First-principles data

compound; symmetry; theory; remark; mean bond length at the Ni site for 14-fold coordination [Å]
FeNiSi; #63; PBEsol; not the ground state; 2.576